Calculated properties

Q: What does LDA+U give for SnTiMg2O6 (R3, #146) (-2.4% biaxial strain in the (10-10) plane)?
A: The harmonic average of the effective mass of holes over crystal directions is 1.814 m0.

Task: estimate the MACE-MPA-0+D3(BJ) (machine-learned potential) result for ordered K0.5Li0.5S (P63/mmc, #194).
Answer: elastic stiffness coefficient c11 -38.54 GPa, elastic stiffness coefficient c12 122.4 GPa, elastic stiffness coefficient c13 14.73 GPa, elastic stiffness coefficient c33 47.19 GPa and elastic stiffness coefficient c44 4.14 GPa

Q: What does GFN1-xTB (tight binding) give for ordered Sn0.8Si0.2 (R-3m, #166)?
A: The GH is 7.00 GPa, the Hill-averaged Young's modulus is 20.20 GPa, the elastic stiffness coefficient c11 is 69.73 GPa, the elastic stiffness coefficient c12 is 64.10 GPa, the elastic stiffness coefficient c13 is 43.01 GPa and the elastic stiffness coefficient c33 is 85.32 GPa.

Task: estimate the LDA result for ZnMg2Cl6 (C2/m, #12) (-1% biaxial strain in the (100) plane).
Answer: cell volume per atom 20.3 Å^3/atom

Task: estimate the PET-MAD-S 1.6 (machine-learned potential) result for Sn2GeTe3 (P-3m1, #164).
Answer: heat of formation -0.18 eV per atom

Task: estimate the r2SCAN result for Nb2TaN3 (C2/m, #12) (at 10 GPa).
Answer: maximum distance from Ta to its first-shell neighbors 2.175 Å and volume change -3.064 %

Q: What does PBEsol give for NbTaLi2O6 (C2/c, #15)?
A: The crystal density is 5.343 g/cc, the average distance from each atom to its closest neighbor is 1.978 Å, the unit cell dimension a is 5.041 Å, the b is 9.597 Å, the c-axis length is 10.09 Å and the β (conventional cell) is 102.3 deg.

Task: estimate the PET-OMat-S (machine-learned potential) result for TaBiBa2O6 (P4/mmm, #123) (at 4 GPa).
Answer: cell volume per atom 15.8 Å^3/atom

Task: estimate the PBE+D3(BJ) result for ReWS4 (P-6m2, #187).
Answer: cell volume per atom 17.2 Å^3/atom

Task: estimate the PBEsol result for Pd2Pt3Co5 (P2/m, #10) (no spin).
Answer: N(E) within ~0.4 eV of EF 2.167 states/eV per atom

Task: estimate the PBE result for Cd2AlIn3O8 (R-3m) (+3.6% biaxial strain in the (0001) plane, other dimensions held).
Answer: CBM effective mass 0.15 m0

Q: What does LAK give for IrMoO5 (Amm2) (-1.6% biaxial strain in the (001) plane)?
A: The N(E) within ~0.2 eV of EF is 0.230 states/eV per atom.